{"compound": "PdPtZn", "space_group": "I4mm, No. 107", "method": "PBEsol", "volume [Å³/atom]": 14}
{"compound": "Mo3TaTi2", "space_group": "P2/m, No. 10", "method": "LDA", "volume [Å³/atom]": 15}
{"compound": "B2O5PbSZr", "space_group": "P1, No. 1", "method": "r2SCAN", "mean distance from S to its nearest neighbour [Å]": 1.859}
{"compound": "CCu2V2", "space_group": "R-3m, No. 166", "method": "PET-OMat-S (machine-learned potential)", "bulk modulus [GPa]": 154}
{"compound": "A15 SiV3", "space_group": "Pm-3n, No. 223", "system": "uniaxial strain ∥ [111]: -0.8%", "method": "PBEsol+DMFT", "largest lasting moment of a d shell in the paramagnet [μB]": 0.282, "largest instantaneous moment of a d shell [μB]": 1.872, "mass enhancement of the quasiparticles": 1.296}
{"compound": "rutile O2Sn", "space_group": "P42/mnm, No. 136", "system": "pressurized to 15 GPa", "method": "PBEsol", "hole mass (harmonic mean over directions) [m_e]": 1.304}
{"compound": "HNZn2", "space_group": "R-3m, No. 166", "method": "LDA", "elastic constant C44 [GPa]": -71.07}
{"compound": "Ag3K3Sb2", "space_group": "R-3m, No. 166", "method": "PET-MAD-S 1.6 (machine-learned potential)", "formation energy [eV/atom]": -0.4}